Simulation summary

- In<sub>2</sub>Te<sub>3</sub>Zr (space group No. 12), (010) facet, d<sub>slab</sub> = 12.8 Å: hybrid DFT (HSE06) (remark: doubtful: it includes the strain energy of another functional's geometry) γ<sub>surf</sub> 0.43 J m-2
- AlSc<sub>2</sub>Y (space group No. 123), neutral antisite Sc on the Al sublattice (ScAl), relative to the pure elements, supercell of 32 atoms: DFT-PBEsol E<sub>form</sub> 1.60 eV
- AsPt<sub>3</sub>Y (space group No. 107), (100) facet, d<sub>slab</sub> = 8.0 Å: DFT (r2SCAN) WF 3.98 eV
- Br<sub>2</sub>Cl<sub>4</sub>K<sub>2</sub>Mn (space group No. 139), (101) facet, d<sub>slab</sub> = 11.3 Å: DFT (r2SCAN) ionization energy 6.68 eV
- InSb<sub>2</sub>Se (space group No. 2), (010) facet, d<sub>slab</sub> = 20.9 Å: sX-LDA calculated band gap 0.97 eV
- La<sub>4</sub>O<sub>12</sub>Zr<sub>3</sub> (space group No. 148), neutral antisite La on the Zr sublattice (LaZr) (site 2 of 2), calculated in a cell of 38 atoms: PBE0 calculated maximum bandgap in the neighbourhood of the Fermi energy 4.284 eV, calculated occupied-unoccupied gap 0.000 eV, net spin magnetic moment per cell 1 Bohr magnetons, largest on-site spin moment 0.278 Bohr magnetons
- Hf2Nb2CN3 (space group P4/mmm), Zr substituting for Hf (next to 6 N), 1 in 8: PET-OMat-S (machine-learned potential) substitutional energy -0.01 eV
- Li2PbGeS3Se (space group Cm): DFT (r2SCAN) calculated maximum bandgap in the neighbourhood of the Fermi energy 2.346 eV, calculated occupied-unoccupied gap 2.346 eV
- Co<sub>4</sub>Hf<sub>5</sub>Pd (space group No. 123), (110) facet, d<sub>slab</sub> = 8.8 Å: DFT (r2SCAN) mean NN distance 2.633 Å, geometric slab thickness excluding atomic radii 6.963 Å, minimum nearest-neighbour distance 2.497 Å
- Sc4Zr5 (space group I4/mmm), (110) surface, 20.2 Å film: DFT (LDA) (remark: doubtful: it includes the strain energy of another functional's geometry) γ<sub>surf</sub> 1.38 J m-2
- Sb<sub>2</sub>SeY<sub>3</sub> (space group No. 164), I substitutional on Se (ISe), on 1 of 4 sublattice sites: DFT (r2SCAN) lattice parameter along the a axis 4.333 Å, c 10.50 Å, mean dopant-site bond length (CN = 6) 3.174 Å, ΔV/V (per-atom volumes) 1.915 %
- Mg2GeSiAs4 (space group I-4): hybrid DFT (HSE06) enthalpy of formation -0.39 eV per atom
- LiCl (space group P42/mnm), (001) surface, 11.8 Å film: r2SCAN+D4 electron affinity 1.16 eV
- Ag<sub>5</sub>Au<sub>4</sub> (space group No. 139), (110) facet, d<sub>slab</sub> = 6.1 Å: DFT-PBEsol (remark: doubtful: the k-mesh, or the interpolation on it, may be too coarse) WF 4.81 eV
- Al<sub>2</sub>Ga<sub>3</sub>N<sub>3</sub>Sb<sub>2</sub> (space group No. 8): SCAN+rVV10 DOS near E<sub>F</sub> (about ±0.4 eV) 0.104 states/eV per atom
- Nb<sub>2</sub>SnTi (space group No. 216): DFT-PBEsol enthalpy of formation -0.20 eV per atom
- Pd<sub>5</sub>SbSc (space group No. 123), neutral antisite Sc on the Sb sublattice (ScSb), relative to the pure elements, supercell of 28 atoms: DFT-PBEsol E<sub>form</sub> 0.02 eV
- Au<sub>4</sub>Pd<sub>3</sub>Y (space group No. 139), (100) facet, d<sub>slab</sub> = 4.1 Å: MACE-MPA-0 (machine-learned potential) γ<sub>surf</sub> 1.04 J m-2
- HfRhPtIn (space group I-4m2), (100) surface, 6.3 Å film: DFT (r2SCAN) DOS near E<sub>F</sub> (about ±0.2 eV) 0.746 states/eV per atom
- AuCu<sub>2</sub>NiSn<sub>2</sub> (space group No. 12), (100) facet, d<sub>slab</sub> = 19.5 Å: hybrid DFT (HSE06) WF 4.53 eV
- O<sub>6</sub>Rh<sub>2</sub>Sr (space group No. 162), (11-20) facet, d<sub>slab</sub> = 5.2 Å: r2SCAN+D3(BJ)-ATM total magnetic moment per atom 0.00 μB/atom
- Au6Ag2Zn3 (space group C2/m), (100) surface, 9.2 Å film: DFT (r2SCAN) calculated band gap 0.00 eV
- SrCa2Au (space group Pnma): DFT (r2SCAN) calculated band gap 0.00 eV
- AgCa<sub>2</sub>Cu<sub>2</sub> (space group No. 15), (010) facet, d<sub>slab</sub> = 11.1 Å: HSEsol DOS near E<sub>F</sub> (about ±0.2 eV) 0.429 states/eV per atom
- TeZn (space group No. 181), Co substitutional on Zn (CoZn), on 1 of 12 sublattice sites: SevenNet-l3i5 (machine-learned potential) substitutional energy 1.70 eV
- ScRhPt2 (space group P4/mmm), Hf substituting for Sc, 1 in 8: r2SCAN+SOC DOS near E<sub>F</sub> (about ±0.4 eV) 0.734 states/eV per atom
- HfNiPd (space group No. 107): DFT (r2SCAN) lattice parameter along the a axis 3.289 Å, c 8.510 Å, volumetric mass density 12.40 g/cm3, mean NN distance 2.691 Å, minimum nearest-neighbour distance 2.659 Å
- TaMo2 (space group P-3m1), Mn substituting for Mo (next to 2 Mo and 6 Ta), 1 in 24: DFT (r2SCAN) DOS near E<sub>F</sub> (about ±0.4 eV) 0.531 states/eV per atom
- Zn3In2Ge3N8 (space group Cmm2), neutral N vacancy (next to 3 Ge and 1 In), 32-atom cell: DFT-PBEsol DOS near E<sub>F</sub> (about ±0.4 eV) 0.163 states/eV per atom
- AlCu<sub>4</sub>Ga<sub>3</sub>Sc<sub>2</sub> (space group No. 115), Ni substitutional on Cu (NiCu) (site 1 of 3), on 1 of 16 sublattice sites: DFT (r2SCAN) substitutional energy -0.26 eV
- L12 Ir<sub>3</sub>V, (311) facet, d<sub>slab</sub> = 6.9 Å: HSE12s WF 4.74 eV
- Pt (space group No. 139), substitutional Rh (RhPt), on 1 of 32 sublattice sites: DFT (r2SCAN) substitutional energy 0.10 eV